Simulation summary

Within r2SCAN, Cu2BS3 in Cc is found to have a phonon free energy Fph(50 K) of 54 meV atom⁻¹, a phonon free energy Fph(100 K) of 52 meV atom⁻¹, a phonon free energy Fph(200 K) of 40 meV atom⁻¹, a phonon free energy Fph(298 K) of 20 meV atom⁻¹, a phonon free energy Fph(600 K) of -81 meV atom⁻¹ and a phonon free energy Fph(1000 K) of -271 meV atom⁻¹.